Calculated properties

Formula, Space group, Case, Theory, Remark, ΔE_B(In 3d) relative to In_Ga (q = 0) [eV], "Initial-state term of ΔE_B(In 3d) (reference: In on the Ga site, defect charge 0) [eV]", Final-state relaxation contribution to the In 3d BE shift (reference: In on the Ga sublattice at charge 0) [eV]
beta-Ga2O3, No. 12, "In(Ga)-Be(Ga) complex, charge -1, on the Ga site with 4 O at 1.84 to 1.87 Å and the Ga site with 6 O at 1.94 to 2.07 Å, atom: In with 6 O at 2.08 to 2.27 Å, part of the defect", r2SCAN ΔSCF, "such values missed their lab check, which had only other elements", -0.36, -0.36, 0.00